First-principles data

crystal & case & theory & remark & ΔE$_{TS}$ relative to the clean surface (gas-phase reference for both) [eV] \\
\hline
reaction Ru(PhEt)(chd)* → Ru(cyclo[CH2CHCHCHCHCH])(PhEt)* + H* on Ru(0001) precovered with 7.5 NH per nm² & 1.59 nm² cell, PhEt: ethylbenzene, chd: 1,3-cyclohexadiene & optB88-vdW//rev-vdW-DF2 & the same calculation in rev-vdW-DF2 missed its lab check on clean surfaces' barriers; it binds differently on the clean surface & 0.53 \\
reaction MoO2(acac)2* → MoO(acac)2* + O* on Mo(110) precovered with 9.1 H per nm² & 1.75 nm² cell, acac: acetylacetonate & optB88-vdW//rev-vdW-DF2 & the same calculation in rev-vdW-DF2 missed its lab check on clean surfaces' barriers; the barrier may be too high, as the path starts above the reactants' lowest state; only an estimate, as no saddle converged; it binds differently on the clean surface & 0.81 \\
reaction Rh(C2H4)2(Cp)* → Rh(C2H4)2* + (Cp)* on Rh(111) precovered with 12.7 H per nm² & surface cell area 1.57 nm² & r2SCAN+rVV10//rev-vdW-DF2 & the same calculation in rev-vdW-DF2 missed its lab check on clean surfaces' barriers; the clean surface's value is doubtful; DFT didn't follow the whole path; the saddle is mainly another motion than the bond's breaking; the slab's lower magnetic state isn't used & 0.20 \\
surface reaction H$_{2}$(ad) → 2 H(ad) on Ir(111) with coadsorbed CO (5.8 nm⁻²) & surface cell area 1.03 nm² & rev-vdW-DF2 & this method missed its lab check on clean surfaces' barriers; the saddle is mainly another motion than the bond's breaking; the clean surface's value is doubtful & 0.04 \\